DFT results

Formula, Space group, Functional, Result
CaCu2AgAs2, P-3m1, DFT (r2SCAN), mean Bader charge (Ca) 1.43 e; mean Bader charge (Cu) 0.11 e; mean Bader charge (Ag) 0.16 e; mean Bader charge (As) -0.91 e
Y12Mn5C15, P-62m, DFT (r2SCAN), mean Bader charge (Y) 1.77 e; mean Bader charge (Mn) 0.40 e; mean Bader charge (C) -1.55 e
Ce6Ru2Hg, C2/m, DFT (r2SCAN), mean Bader charge (Ce) 0.72 e; mean Bader charge (Ru) -1.33 e; mean Bader charge (Hg) -1.64 e
double perovskite La2CoPtO6, -, r2SCAN+U, mean Bader charge (La) 2.16 e; mean Bader charge (Co) 1.42 e; mean Bader charge (Pt) 1.51 e; mean Bader charge (O) -1.21 e
Hf2FeRu, P4/mmm, DFT (r2SCAN), mean Bader charge (Hf) 1.42 e; mean Bader charge (Fe) -1.06 e; mean Bader charge (Ru) -1.78 e
Ta2SiC, P63/mmc, DFT (r2SCAN), mean Bader charge (Ta) 1.47 e; mean Bader charge (Si) -0.96 e; mean Bader charge (C) -1.97 e
Cs5Au2OI, Immm, r2SCAN+rVV10, mean Bader charge (Cs) 0.77 e; mean Bader charge (Au) -0.80 e; mean Bader charge (O) -1.45 e; mean Bader charge (I) -0.81 e
CaMg5Pd2, Immm, DFT (r2SCAN), mean Bader charge (Ca) 1.40 e; mean Bader charge (Mg) 1.18 e; mean Bader charge (Pd) -3.64 e